Simulation summary

Q: What does r2SCAN give for PdNi5Te6Se2 [R3m]?
A: The density of states within about 0.4 eV of the Fermi energy is 0.585 states/eV per atom.